1. clean (100) surface of silicon with p(2×2) ordering of buckled dimers, reacted HBr (split into Br (on Si) and H (on Si)), coverage 0.85 per nm²: r2SCAN on r2SCAN+rVV10 geometries (remark: other products may be lower) vacuum level with the adsorbate relative to that of the adsorbate-free surface 0.06 eV
2. cubic AlAs, O_As center, in its lowest form at each charge: DD-r2SCAN (remark: not checked against measurements) relaxation volume in charge state +1 with the Fermi level at the valence band maximum -19.7 Å³, relaxation volume (charge state +1, electron reservoir at the CBM) -22.6 Å³, linear strain dependence of the formation energy under in-plane biaxial tension on (001), defect charge +1, Fermi level pinned at the valence band edge 100 meV/%, rate of change of the formation energy with uniaxial-stress tensile strain along [110], q = +1, Fermi energy at the valence band edge, lowest value over orientations 5 meV/%, max. dE_f/dε over orientations (uniaxial stress ∥ [110], tensile ε > 0, q = +1, EF = E_VBM) 94 meV/%
3. hydroxylated monoclinic ZrO2(-111), with 4.5 bridging OH per nm², reaction O-H* + Ru(EtCp)2 → O-Ru(EtCp)* + EtCpH (Ru(EtCp)2 = bis(ethylcyclopentadienyl)ruthenium) at a full inhibitor layer of (dimethylamino)trimethylsilane (bound by SiMe3(NMe2) + H* → SiC3H9* + C2H7N; 3.0 per nm²), less one molecule per cell,, 1.33 nm² cell: r2SCAN+rVV10 net Bader charge of the reacting O atom at the TS -1.16 e, net Bader charge of the reacting H atom at the TS 0.36 e, net Bader charge of the reacting Ru atom at the TS 0.86 e, net Bader charge of the reacting C atom at the TS -0.19 e
4. gas-phase dissociation ZnMe(Me-amd) → ZnMe + Me-amd, Me-amd: N,N'-dimethylacetamidinato: PBE0-D3(BJ)//ωB97X-D3(BJ) (remark: not checked against measurements) bond cleavage energy at 0 K 3.52 eV
5. a-SiCN:H (39 at.% H, Si36N22C28H54), one H2O molecule, at one cell's bottleneck, centred 1.94 Å from the nearest atom of the undisturbed glass, closest contact H to H 1.90 Å, at the transition state: r2SCAN+rVV10 (remark: the glass is a bond-switching model; for the intact gas, which may also react with the glass) rigid-host harmonic ω_max of the guest 3840 cm⁻¹, 2nd largest harmonic wavenumber of the guest species with the host immobilized 3720 cm⁻¹, 3rd highest harmonic frequency of the guest (host atoms fixed) 1580 cm⁻¹, harmonic wavenumber ν̃ of the 4th highest guest mode in a rigid glass matrix 400 cm⁻¹, harmonic wavenumber ν̃ of the 5th highest guest mode in a rigid glass matrix 340 cm⁻¹, harmonic wavenumber ν̃ of the 6th highest guest mode in a rigid glass matrix 310 cm⁻¹
6. 4H-SiC (P63mc) with P on 1.56% of the C sites (7.6×10²⁰ cm⁻³), periodic array of neutral dopants, site beside 4 Si (hexagonal), at the undoped r2SCAN lattice, site symmetry 3m, no spin-orbit coupling: HSE06 on r2SCAN geometries (remark: not checked against measurements) computed band gap Eg of the undoped host 3.136 eV
7. amorphous InGaZnO4 surface at a coverage of 6.9 OH per nm², C atom (in CH4GaO; bonded to 3 H and Ga) of the adsorbed product of the step O-GaMe2* + H2O → O-GaMe(OH)* + CH4 (earlier: GaMe3 binds at O-H and loses Me as CH4), coverage 0.86 per nm²: PBEsol ΔSCF on r2SCAN+rVV10 geometries (remark: its lab check passed, but had no case like this; one small patch, and a learned potential made the glass; the surface is metastable, as it has a lower form; the product may have lower forms) binding energy Eb of the carbon 1s level with respect to the vacuum level of the surface without adsorbates (calibrated to one measured line) 289.48 eV
8. polar orthorhombic HfO2 (space group Pca21, No. 29), V_Hf center, charge -1, spin 1/2, about C1 symmetry, nucleus: Hf with 7 O at 1.98 to 2.27 Å, 4.59 Å from the atom with the most spin: HSE06 (remark: the state is in doubt; the electron may be partly the host's own) Voronoi atomic spin population ρ 0.000 electrons
9. clean Mo(110), reaction Mo(NtBu)2(NMe2)2 → Mo(NtBu)2(NMe2)* + NMe2* (Mo(NtBu)2(NMe2)2 = bis(tert-butylimido)bis(dimethylamido)molybdenum) at a full inhibitor layer of trimethoxy(propyl)silane (bound by Si(nPr)(OMe)3 → SiC5H13O2* + CH2O* + ½ H2; 2.0 per nm²), 1.54 nm² cell: r2SCAN+rVV10 (remark: the inhibitors move aside, over an unknown barrier) net Bader charge of the reacting N atom at the TS -1.13 e
10. oxygen vacancy in amorphous In–Ga–Zn–O (In:Ga:Zn = 2:3:1), mean over sites: HSE06 (relaxed in HSE06) + transition-state theory with r2SCAN prefactors (remark: a learned potential made the glass; not checked against measurements) log₁₀ Γv (Γv in s⁻¹), minimum-barrier vacancy hop, charge +2, T = 100 °C 4.1, log₁₀ Γv (Γv in s⁻¹), minimum-barrier vacancy hop, charge +2, T = 250 °C 6.7, log₁₀ Γv (Γv in s⁻¹), minimum-barrier vacancy hop, charge +2, T = 400 °C 8.0
11. (11-29)[1-100] symmetrical tilt boundary in hexagonal close-packed ruthenium: r2SCAN nearest-neighbour Ru–Ru spacing (minimum) 2.37 Å
12. BN (space group P63mc), inversion domain boundary of the type IDB* on (11-20): HSE06 on r2SCAN geometries (remark: not checked against measurements) fault energy per unit area 901 mJ/m²
13. gas-phase reaction Ru(thd)2(CO)2 + H2 → RuH(thd)(CO)2 + Hthd, thd: 2,2,6,6-tetramethyl-3,5-heptanedionato: ωB97M-V//PBE0-D3(BJ) (remark: not checked against measurements) reaction enthalpy change, ΔH_rxn (298 K) 70.8 kJ/mol, G(products) − G(reactants) at 298 K and 1 bar 42 kJ/mol, G(products) − G(reactants) at 500 K and 1 bar 21 kJ/mol, G(products) − G(reactants) at 700 K and 1 bar 1 kJ/mol
14. methylated amorphous SiO2 (a model of SiOCH), with 2.8 Si-CH3 and 1.4 OH per nm², reaction O-H* + Ru(EtCp)(dmpd) → O-Ru(dmpd)* + EtCpH (Ru(EtCp)(dmpd) = (2,4-dimethylpentadienyl)(ethylcyclopentadienyl)ruthenium), 1.45 nm² cell: r2SCAN+rVV10 (remark: not checked against measurements; one patch of a glass that a learned potential made; the slab may have a lower form) reaction energy with the products still adsorbed, referenced to the separated reactants 0.25 eV, overall reaction energy, separated reactants to separated products 1.85 eV, desorption energy of the gaseous by-product 1.60 eV
15. rutile O2Sn (space group P42/mnm, No. 136), Fe_Sn center, charge 0, spin 2, about D2h symmetry: PBEsol on HSE06 geometries combined contribution of all iron atoms to the net spin magnetisation 3.27 electrons, combined contribution of all oxygen atoms to the net spin magnetisation 0.67 electrons, combined contribution of all tin atoms to the net spin magnetisation 0.06 electrons
16. the reaction CH2CCH2* → CH2CCH* + H* on Mo/N-terminated β-Mo2N(001): optB88-vdW//rev-vdW-DF2 (remark: the same calculation in rev-vdW-DF2 missed its lab check) barrier height from the adsorbed reactant to the transition state 0.54 eV, energy of the activated complex relative to the reactant in the gas phase -2.35 eV
17. gaseous tris(tert-butoxo)bismuth (Bi(OtBu)3), C atom (bonded to O and 3 C; one of 3 alike), isolated molecule: PBEsol ΔSCF on r2SCAN+rVV10 geometries (remark: its lab check passed, but lacked some of these elements) carbon 1s ionisation energy referred to the vacuum level and calibrated against one measured line 291.74 eV, C 1s XPS peak shift in binding energy, referenced to C with 4 bonded H neighbours in CH4 vapour 0.90 eV
18. amorphous multicomponent oxide with In, Ga and Zn cations in a mole ratio of 3:1:2, Zn atom (bonded to 4 O; 2.48 Å from the defect) at interstitial H (charge -1; as a hydroxyl; nearest metals Zn at 2.3 Å, Zn at 2.5 Å, In at 2.6 Å, In at 2.6 Å and In at 2.9 Å): r2SCAN (remark: such values missed their lab check; a learned potential made the glass; it may ionize in a larger cell; metals trap two of the electrons, and in HSE06 such forms are almost never as stable as charge +1) electric quadrupole interaction constant C_Q(⁶⁷Zn) -18.5 MHz, quadrupolar asymmetry parameter ηQ 0.13
19. short-circuited Ta(110)/wurtzite GaN(0001)/Ta(110) capacitor, 8 cation planes thick, bcc Ta strained to fit the film, single domain: HSE06 band edges on the r2SCAN+rVV10 line-up (remark: this method missed its lab check; an interface reacted; carriers spilled into the film in r2SCAN+rVV10, so barriers and fields reflect a pinned band edge, not the interface; in GaN, electron barriers came out too high and hole barriers too low) n-type SBH (polarization away from the interface) -0.06 eV, EC − EF at the interface that the polarisation points towards 1.39 eV, p-type Schottky barrier with polarisation pointing away from the interface 3.28 eV, EF − EV at the interface that the polarisation points towards 1.83 eV
20. GaAs (F-43m) with 6.25% of the As atoms replaced by Te (1.4×10²¹ cm⁻³), periodic array of neutral dopants, at the undoped r2SCAN lattice, no spin-orbit coupling: HSE06 on r2SCAN geometries (remark: this method missed its lab check) computed carrier-induced bandgap shift at matched electron density (undoped host, uniform neutralising background) -0.014 eV
21. Pt_3 on clean AlN(10-10), unreacted with the surface: rev-vdW-DF2 (remark: the same calculation in r2SCAN+rVV10 missed its lab check) energy of the heaped or upright form less the flat-lying form 0.84 eV
22. a free-standing (100) film of 4 cation layers cut from rock salt (Fm-3m) ZnO, bare: r2SCAN on r2SCAN+rVV10 geometries (remark: not checked against measurements) surface energy (mean of both faces) 0.83 J/m^2, excess energy over wurtzite bulk (P63mc) 437.3 meV per cation, energy of the crystal that it was cut from relative to the bulk wurtzite (P63mc) phase 203.3 meV per cation, vacuum-level difference ΔE_vac between the two sides (absolute value) 0.00 eV
23. H-covered silicon (001) surface with 2×1 periodicity, apart from the reaction site, containing one As atom in the nearest like top-layer site not bonded to the reaction site, reaction SiHCl3(g) → SiHCl2* + Cl* (dissociative adsorption) at the two atoms of one dimer (bare Si and bare Si), no H on As, 2.36 nm² cell: transition-state theory on r2SCAN+rVV10 (remark: this method missed its lab check on barriers) log10[k(800 °C)/s⁻¹], starting from the adsorbed state 10.9, log10[k(1000 °C)/s⁻¹], starting from the adsorbed state 11.1
24. amorphous Al2O3 on amorphous InGaZn4O7, O atom (bonded to 2 Al at 1.75 to 1.84 Å and 1 In at 2.23 Å; 1.3 Å into the amorphous Al2O3 from the interface) in a stack: HSE06 (remark: one small model of the interface) ground-state IAO charge of O -0.89 e